DFT results

[HSE06] ZnSe (P4_2/mnm, tetragonal), under biaxial strain of -1.5% in the (100) plane: c-axis length = 3.988 Å, volumetric mass density = 4.979 g/cc, nearest-neighbor distance averaged over all atoms = 2.432 Å, shortest center-to-vertex distance in the Zn coordination polyhedron = 2.432 Å, maximum first-shell Zn–neighbour separation r_max = 2.508 Å, out-of-plane strain ε_⊥ for the (100) orientation = 1.762 %; vs lab value: unstrained ZnSe (zincblende, F-43m): density 5.27 g/cm³
[r2SCAN] Ni2HfSi2 (I4/mmm, tetragonal), -1.5% [100] uniaxial strain: c-axis length = 9.670 Å, volumetric mass density = 8.832 g/cc, nearest-neighbor distance averaged over all atoms = 2.366 Å, shortest center-to-vertex distance in the Hf coordination polyhedron = 2.857 Å, maximum first-shell Hf–neighbour separation r_max = 3.072 Å, avg. transverse strain ε_T = 0.484 %
[r2SCAN] Pb2GaIn9 (P4/mmm, tetragonal), under biaxial strain of +0.5% in the (010) plane: c-axis length = 12.53 Å, volumetric mass density = 7.790 g/cc, nearest-neighbor distance averaged over all atoms = 3.247 Å
[PBEsol] Ni2AuIO6 (R3, rhombohedral) (remark: doubtful: the cells may be in different spin or electronic states, so their differences needn't come from the stated change): c-axis length = 13.61 Å
[HSE06] SnGeSi6 (I-4, tetragonal), under biaxial strain of -1.2% in the (100) plane: c-axis length = 11.04 Å, volumetric mass density = 3.462 g/cc, nearest-neighbor distance averaged over all atoms = 2.375 Å, shortest center-to-vertex distance in the Sn coordination polyhedron = 2.548 Å, maximum first-shell Sn–neighbour separation r_max = 2.548 Å, out-of-plane strain ε_⊥ for the (100) orientation = 0.907 %
[r2SCAN] Mg2Zn3SSe4 (R3m), -1.5% biaxial strain in the (10-10) plane: c-axis length = 49.02 Å, volumetric mass density = 4.282 g/cc, nearest-neighbor distance averaged over all atoms = 2.431 Å, shortest center-to-vertex distance in the Zn coordination polyhedron = 2.320 Å, maximum first-shell Zn–neighbour separation r_max = 2.466 Å, out-of-plane strain ε_⊥ for the (10-10) orientation = 1.363 %
[r2SCAN] stannite SnCdCu2Te4, +3% [100] uniaxial strain: c-axis length = 12.24 Å, volumetric mass density = 5.913 g/cc, nearest-neighbor distance averaged over all atoms = 2.652 Å, shortest center-to-vertex distance in the Te coordination polyhedron = 2.592 Å, maximum first-shell Te–neighbour separation r_max = 2.851 Å, avg. transverse strain ε_T = -1.092 %; vs lab value: unstrained SnCdCu2Te4 (tetragonal, I-42m): a = 6.198, c = 12.256 Å, density 6.1318 g/cm³ (calculated from lattice parameters, X-ray diffraction)
[r2SCAN] TiTa (P4/nmm, tetragonal), under biaxial strain of +1.5% in the (100) plane: c-axis length = 6.565 Å, volumetric mass density = 10.62 g/cc, nearest-neighbor distance averaged over all atoms = 2.831 Å, shortest center-to-vertex distance in the Ta coordination polyhedron = 2.822 Å, maximum first-shell Ta–neighbour separation r_max = 3.365 Å, out-of-plane strain ε_⊥ for the (100) orientation = -1.846 %